{"compound": "zinc-blende gallium arsenide", "space_group": "F-43m", "system": "As_Ga-B_Ga, charge +1, spin 1/2, about Cs symmetry, nucleus: As with 1 B at 2.14 Å and 3 Ga at 2.49 Å, 3.43 Å from the atom with the most spin", "method": "PBEsol on HSE06 geometries", "C_Q(⁷⁵As) [MHz]": 29.2, "Voronoi atomic spin population ρ [electrons]": 0.021}